Simulation summary

Within DFT (r2SCAN), monoclinic NaY(NH2)4 (space group No. 9) is found to have a ΔE(VB1–VB2) of 0.02 eV.
Within r2SCAN+rVV10, monoclinic C18H12Cl4 (space group No. 14) is found to have a ΔE(VB1–VB2) of 0.00 eV.
trigonal K3ScTa2O8 (space group No. 164) was studied in DFT (r2SCAN), where its ΔE(VB1–VB2) equals 0.00 eV.
Within DFT (r2SCAN), CaB3O4(OH)3·H2O (space group P21) is found to have a ΔE(VB1–VB2) of 0.00 eV.
orthorhombic LaZn3As3 (space group No. 62) was studied in DFT (r2SCAN), where its ΔE(VB1–VB2) equals 0.01 eV.
Within r2SCAN+rVV10, trigonal Mg2SCl2 (space group No. 164) is found to have a ΔE(VB1–VB2) of 0.00 eV.
K2CuNbS4 (space group Fddd) was studied in r2SCAN+rVV10, where its ΔE(VB1–VB2) equals 0.36 eV.
monoclinic Mg3MoN4 (space group No. 12) was studied in DFT (r2SCAN), where its ΔE(VB1–VB2) equals 0.36 eV.
Within DFT (r2SCAN), Na5Nd4Ge4O16F (space group I-4) is found to have a ΔE(VB1–VB2) of 0.00 eV.
monoclinic CaGe4O9 (space group No. 5) was studied in DFT (r2SCAN), where its ΔE(VB1–VB2) equals 0.02 eV.
Within r2SCAN+rVV10, monoclinic TlAlTe2 (space group No. 12) is found to have a ΔE(VB1–VB2) of 0.49 eV.
Within DFT (r2SCAN), Ca2Ta2O7 (space group C2/m) is found to have a ΔE(VB1–VB2) of 0.13 eV.
Within r2SCAN+rVV10, monoclinic RbAlThS4 (space group No. 11) is found to have a ΔE(VB1–VB2) of 0.38 eV.
trigonal RaPtTeO6 (space group No. 149) was studied in DFT (r2SCAN), where its ΔE(VB1–VB2) equals 0.07 eV.
Within DFT (r2SCAN), AuAlO2 (space group R-3m) is found to have a ΔE(VB1–VB2) of 1.41 eV.
Within r2SCAN+rVV10, tetragonal niobium oxide tribromide (NbOBr3) (space group No. 113) is found to have a ΔE(VB1–VB2) of 0.00 eV.
monoclinic C10H12N4O4 (space group No. 4) was studied in r2SCAN+rVV10, where its ΔE(VB1–VB2) equals 0.01 eV.
rhombohedral CsNa2Au3Sb2 (space group No. 166) was studied in r2SCAN+rVV10, where its ΔE(VB1–VB2) equals 0.00 eV.
TlSmGeBr6 (space group P312) was studied in r2SCAN+rVV10, where its ΔE(VB1–VB2) equals 1.03 eV.
Within DFT (r2SCAN), tetragonal Sr2HCl2F (space group No. 115) is found to have a ΔE(VB1–VB2) of 1.29 eV.
triclinic C11H15N3OS (space group No. 2) was studied in r2SCAN+rVV10, where its ΔE(VB1–VB2) equals 0.03 eV.
Within DFT (r2SCAN), Y3ScS6 (space group P21/m) is found to have a ΔE(VB1–VB2) of 0.34 eV.
rhombohedral Sr2AuAs (space group No. 166) was studied in r2SCAN+rVV10, where its ΔE(VB1–VB2) equals 0.02 eV.
trigonal lithium hexachlorohafnate (Li2HfCl6) (space group No. 163) was studied in r2SCAN+rVV10, where its ΔE(VB1–VB2) equals 0.09 eV.
Within DFT (r2SCAN), MgZn3F8 (space group Cm) is found to have a ΔE(VB1–VB2) of 0.18 eV.
monoclinic Sr2AcBiO6 (space group No. 14) was studied in DFT (r2SCAN), where its ΔE(VB1–VB2) equals 0.00 eV.
monoclinic BaPt(CN)4·4H2O (space group No. 15) was studied in r2SCAN+rVV10, where its ΔE(VB1–VB2) equals 1.98 eV.
triclinic C8H10ClNO3 (space group No. 2) was studied in r2SCAN+rVV10, where its ΔE(VB1–VB2) equals 0.00 eV.
Within DFT (r2SCAN), K2MgSi3O8 (space group P1) is found to have a ΔE(VB1–VB2) of 0.10 eV.
K2CdSn (space group Cmcm) was studied in DFT (r2SCAN), where its ΔE(VB1–VB2) equals 0.51 eV.
cubic CoZr6Cl15 (space group No. 229) was studied in DFT (r2SCAN), where its ΔE(VB1–VB2) equals 0.00 eV.
Within DFT (r2SCAN), orthorhombic Pr2O2(CO3) (space group No. 63) is found to have a ΔE(VB1–VB2) of 0.04 eV.